Computed values

* Zr3AgZn2 [P4/mmm, #123]: OFR2 (remark: doubtful: it includes the strain energy of another functional's geometry) enthalpy of formation -0.19 eV per atom
* ZnCdHgO3 [P1, #1]: PBEsol+D3(BJ) (remark: doubtful: it includes the strain energy of another functional's geometry) alloy formation enthalpy from the Cc parent compounds ZnCd2O3 and ZnHg2O3 -0.029 meV atom⁻¹